First-principles data

Task: estimate the DFT (PBEsol) result for intermetallic Cr₆IrRh (Pm-3).
Answer: volume per atom 12.0 Å³/atom

In the lab, DyAl (Pm-3m) shows a = 3.683 Å (CsCl type, X-ray diffraction). In the lab, DyAl (cubic) shows a density of 6.298 g/cm³ (X-ray density).
Task: estimate the DFT (PBEsol) result for DyAl (Pm-3m).
Answer: lattice constant a 3.557 Å, theoretical density 6.989 g/cm3, mean distance to the closest neighbouring atom 3.081 Å and minimum interatomic distance 3.081 Å

Task: estimate the DFT-LDA result for PtCoNi2Ge4 (Pm) (remark: doubtful: it includes the strain energy of another functional's geometry).
Answer: mixing energy relative to PtNi₃Ge₄ and PtCo₃Ge₄ in the Pm structure -17.38 meV atom⁻¹

Task: estimate the PET-OMat-S (machine-learned potential) result for intermetallic CoPtNi₂Al₄ (P4mm).
Answer: VRH shear modulus G 61.99 GPa, VRH Young's modulus 165.5 GPa, C11 207.5 GPa, C12 136.2 GPa, C13 153.9 GPa and C33 201.5 GPa

Task: estimate the HSE06+D3(BJ) result for substitutional chlorine on the bromine site (ClBr) in NbBr₂I₂ (Immm) (1 of 12 replaced).
Answer: calculated max. energy gap near E_F 1.765 eV and calculated energy separation between the highest filled and lowest empty states 1.765 eV

Q: What does DFT (PBEsol) give for substitutional lanthanum on the samarium site (LaSm) in SmRu₃B₂ (samarium ruthenium boride) (P6/mmm) (1 of 6 replaced)?
A: The lattice constant a is 5.520 Å, the lattice parameter c is 2.956 Å, the average of the 20 shortest interatomic distances from the doping site is 3.146 Å and the relative change in mean atomic volume is 0.443 %.

Task: estimate the DFT (PBEsol) result for the (10-10) surface of Mn5Ir (P-62m) (15.1 Å film).
Answer: γ_surf 3.56 J/m²

Q: What does rMS-RPBEl give for N substituting for C (site 6 of 7) in Hf3Ta4C7 (Cm) (1 in 21) (remark: doubtful: it includes the strain energy of another functional's geometry)?
A: The ΔE_sub is -0.95 eV.

Task: estimate the HSE06 hybrid DFT result for intermetallic PtCu₆ (I4/mmm).
Answer: calculated band gap 0.00 eV

Q: What does HSE12 give for an atomically thin sheet of AgBSe₂?
A: The IP is 6.35 eV.

Q: What does optB88-vdW give for a (11-20)-oriented surface of Zn₄Rh₂GeSi (P-6m2) (slab thickness = 4.1 Å)?
A: The electronic DOS in a window of about ±0.2 eV centered on the Fermi energy is 0.643 states/eV per atom.

Task: estimate the r2SCAN+SOC result for substitutional silicon on the gallium site (SiGa) in intermetallic ScZn₂Ga₂ (I4/mmm) (1 of 10 replaced) (remark: doubtful: it includes the strain energy of another functional's geometry).
Answer: ΔE_sub 0.22 eV

Q: What does HSE06 hybrid DFT give for a (100)-oriented surface of LuVO₃ (lutetium vanadium oxide) (Pnma) (slab thickness = 8.3 Å)?
A: The IP is 4.91 eV.

Q: What does PBEsol+DMFT give for intermetallic TaMoWAl (I4/mmm)?
A: The calculated band gap is 0.00 eV.

Task: estimate the r2SCAN+D3(BJ) result for O substituting for F (site 2 of 6) in BaRh2F12 (P-1) (1 in 24).
Answer: net spin magnetization integrated over the cell 9 μ_B and largest on-site spin moment 1.094 μ_B

Task: estimate the BEEF-vdW result for a (100)-oriented surface of AgSn₅Sb₄ (silver tin antimonide) (I4/mmm) (slab thickness = 12.0 Å) (remark: doubtful: it includes the strain energy of another functional's geometry).
Answer: γ_surf 0.18 J/m²

Q: What does BEEF-vdW give for Ga₃S₄ (gallium sulfide) (C2/m)?
A: The volume per atom is 20.0 Å³/atom.

Q: What does r2SCAN meta-GGA give for substitutional niobium on the zinc site (NbZn) (site 2 of 2) in 4H-zinc(II) sulfide (1 of 16 replaced)?
A: The lattice constant a is 3.834 Å, the lattice parameter c is 12.50 Å, the average of the 4 shortest interatomic distances from the doping site is 2.450 Å and the relative change in mean atomic volume is 1.631 %.

Q: What does HSE12 give for CaInAs (P4/nmm)?
A: The electronic DOS in a window of about ±0.2 eV centered on the Fermi energy is 0.211 states/eV per atom.

Task: estimate the HSE06 hybrid DFT result for the (100) surface of Rb3Cd2Cl7 (I4/mmm) (7.8 Å film).
Answer: γ_surf 0.15 J/m²

Task: estimate the r2SCAN+SOC result for substitutional lead on the platinum site (PbPt) in A15 PtMo₃ (1 of 8 replaced).
Answer: electronic DOS in a window of about ±0.4 eV centered on the Fermi energy 0.915 states/eV per atom

Q: What does r2SCAN+D3(BJ) give for a neutral Te vacancy in ZrPtSe2Te2 (P-3m1) (24-atom cell)?
A: The electronic DOS in a window of about ±0.4 eV centered on the Fermi energy is 0.343 states/eV per atom.

Q: What does r2SCAN+rVV10 give for substitutional silicon on the boron site (SiB) in Ca₄LiB₃N₆ (Im-3m) (1 of 6 replaced)?
A: The net spin magnetization integrated over the cell is 1 μ_B and the largest on-site spin moment is 0.159 μ_B.

Q: What does HISS give for intermetallic NbCoPb (F-43m)?
A: The calculated band gap is 1.27 eV.